Task: estimate the scalar-relativistic r2SCAN result for an isolated pair of neutral Cr and I atoms (lowest electronic state found, spin-unrestricted).
Answer: expectation value of S² (2.2 Å apart) 8.79

Task: estimate the ωB97X-D3(BJ) result for the gas-phase protonolysis TS for InF3 + HCOOH → In(HCOO)F2 + HF (singlet path).
Answer: magnitude of the imaginary frequency 149 cm-1 and total Hirshfeld charge on the first reactant's atoms 0.02 e

Q: What does r²SCAN give for an H atom (neighbours Zn at 1.67 Å (which has 4 O), Zn at 1.71 Å (4 O); nearest O at 2.46 and 2.60 Å) at interstitial H (charge -1; as H on metal; nearest metals Zn at 1.7 Å, Zn at 1.7 Å, Zn at 2.4 Å, Zn at 2.5 Å and Zn at 3.0 Å) in amorphous InGaZnO4 (cooled at 270 K/ps) (remark: such values missed their lab check, which had only other elements; a learned potential made the glass; usually not the lowest form at this charge; the sign means little, as η is near 1)?
A: The quadrupole coupling C_Q of ²H is -0.036 MHz and the field-gradient asymmetry η is 0.92.

Task: estimate the r2SCAN+rVV10 result for a free-standing (110) film of 10 cation layers cut from zinc blende (F-43m) AlN (indexed on a 4.4 × 4.4 × 4.4 Å cell, 2×2 cell, with 3 H2O taken up on each face per 54 Å² cell) (remark: this method missed its lab check).
Answer: surface energy (mean of both faces, relative to the crystal and free H2O at 0 K) -0.43 J/m² and energy change from the bare film (per H2O taken up, negative if favorable) -3.566 eV

Q: What does HSE06 give for Ti on C's site in C (Fd-3m) (in its lowest form at each charge)?
A: The relaxation volume (charge +1, Fermi level at the valence band top) is 11.1 Å³, the relaxation volume (charge +1, Fermi level at the conduction band bottom) is 12.0 Å³, the slope of the formation energy with tensile biaxial strain in the (001) plane (charge +1, Fermi level at the valence band top, minimum over orientations) is -578 meV/%, the slope of the formation energy with tensile biaxial strain in the (001) plane (charge +1, Fermi level at the valence band top, maximum over orientations) is -567 meV/%, the slope of the formation energy with tensile strain under uniaxial stress along [110] (charge +1, Fermi level at the valence band top, minimum over orientations) is -393 meV/% and the slope of the formation energy with tensile strain under uniaxial stress along [110] (charge +1, Fermi level at the valence band top, maximum over orientations) is -179 meV/%.

Q: What does rev-vdW-DF2//r2SCAN+rVV10 give for the etch step *WCl5 + *Cl → WCl6(g) (the W is an adatom, and takes Cl from the terrace) on W(110) with 5.3 Cl per nm² on its terrace (1.13 nm² cell) (remark: not checked against measurements; a higher saddle may lie on the way)?
A: The activation barrier (from the start of the path) is 2.78 eV, the reverse barrier (from the adsorbed products) is 0.06 eV and the overall barrier (largest rise from any state to a later one, desorption included) is 5.62 eV.

Q: What does r2SCAN+rVV10 give for t-Hf0.5Zr0.5O2 (space group P42/nmc) co-doped with 12.5% La and 6.25% Ge on cation sites plus 3.12% compensating V_O per O site (stress-free, one quasi-random Hf13Zr13La4Ge2O62 cell) (remark: not checked against measurements; the tetragonal cell is distorted, and is tetragonal only on average; the atoms moved further after the cell was relaxed, which leaves some stress)?
A: The mean optical permittivity is 4.76.

Q: What does r2SCAN-D4//ωB97X-D3(BJ) give for the AsH3⁺ + TiCl4 + 2e⁻ fragmentation channel of gas-phase TiCl4(AsH3) under electron impact (remark: not checked against measurements)?
A: The thermochemical threshold energy at 0 K is 9.74 eV.

Q: What does r2SCAN with spin–orbit coupling give for LaCu2 (P6/mmm) (remark: not checked against measurements)?
A: The product ρλ of resistivity and mean free path (constant mean free path, along a) is 10.0 ×10⁻¹⁶ Ω m², the product ρλ of resistivity and mean free path (constant mean free path, along c) is 15.6 ×10⁻¹⁶ Ω m² and the product ρλ of resistivity and mean free path (constant mean free path, averaged over directions) is 11.4 ×10⁻¹⁶ Ω m².

Task: estimate the B2GP-PLYP-D3(BJ)//ωB97X-D3(BJ) result for the gas-phase dissociation RuH2(CO)2 → RuH2(CO) + CO (remark: not checked against measurements).
Answer: bond dissociation energy at 0 K 1.77 eV

Q: What does HSE06 on r2SCAN geometries give for interstitial Al in organosilicate glass (SiCOH) with a CH3/Si ratio of 2/3 (mean over cells' lowest sites) (remark: not checked against measurements; the glass is a bond-switching model)?
A: The transition level above valence band (+2/+1) is 1.03 eV and the transition level above valence band (+1/0) is 5.26 eV.

Q: What does HSE06 give for S on Si's site in 4H-SiC (P63mc) (on the quasi-cubic site of Si, net spin 0 μB at charge 0 and 1 μB at charge -1, in a metastable form at charge 0) (remark: from an extrapolated curve; such values missed their lab check)?
A: The relaxation energy (charge -1, from the geometry of charge 0) is 0.46 eV and the Huang Rhys factor (charge -1, from the geometry of charge 0) is 6.3.

Q: What does transition-state theory with Eckart tunneling on ωB97M-V//ωB97X-D3(BJ) give for the formation of MoH(BH2O)Cl4 from MoOCl4 and BH3 via gas-phase addition (remark: not checked against measurements; one step's saddle wasn't found in DFT; may be far slower at low pressure)?
A: The log10 of the reaction probability per collision (100 °C, high-pressure limit) is -5.9, the log10 of the reaction probability per collision (200 °C, high-pressure limit) is -5.4, the log10 of the reaction probability per collision (300 °C, high-pressure limit) is -5.2 and the log10 of the reaction probability per collision (400 °C, high-pressure limit) is -4.9.

Task: estimate the PBEsol with spin-orbit coupling result for an NbOI2-type monolayer of NbOCl2 in its polar form (doped by two symmetric gates, carriers at 300 K, atoms held fixed) (remark: not checked against measurements; rough if the carriers fill a light pocket).
Answer: Fermi level minus the valence band maximum with 10×10¹³ holes per cm² 6 meV, Fermi level minus the valence band maximum with 3×10¹³ holes per cm² 34 meV, Fermi level minus the valence band maximum with 1×10¹³ holes per cm² 62 meV, Fermi level minus the conduction band minimum with 1×10¹³ electrons per cm² 17 meV and Fermi level minus the conduction band minimum with 3×10¹³ electrons per cm² 75 meV

Q: What does HISS give for amorphous indium gallium zinc oxide (In:Ga:Zn = 1:4:1 in atomic ratio) with interstitial hydrogen (Fermi level at the conduction band minimum, against ½H2) (remark: a learned potential made the glass; not checked against measurements)?
A: The standard deviation over samples of the formation energy at the most stable site (charge +1) is 0.20 eV and the standard deviation over samples of the formation energy at the most stable site (charge -1, counting only the hydride at -1) is 0.29 eV.

Q: What does transition-state theory on rev-vdW-DF2//r2SCAN+rVV10 give for triethylaluminium adsorbed on amorphous Si3N4 with 4.3 NH2 and 4.3 NH per nm² (1.16 nm² cell) (remark: not checked against measurements; one patch of a glass that a learned potential made; the slab has a lower form)?
A: The Arrhenius activation energy of molecular desorption (250 °C) is 1.52 eV, the log10 of the rate constant of molecular desorption in s⁻¹ (150 °C) is 1.5, the log10 of the rate constant of molecular desorption in s⁻¹ (250 °C) is 5.0, the log10 of the rate constant of molecular desorption in s⁻¹ (350 °C) is 7.3 and the log10 of the rate constant of molecular desorption in s⁻¹ (450 °C) is 9.0.